Computed values

With r²SCAN, we obtain for Lu substituting for Sc (site 2 of 2) in LaY3Sc4O12 in Pm (1 in 8) an a-axis lattice constant of 5.501 angstrom, a lattice parameter b of 8.001 angstrom, a c-axis lattice parameter of 5.763 angstrom, an average of the 6 shortest interatomic distances from the doping site of 2.179 angstrom and a relative change in volume per atom of 1.214 %.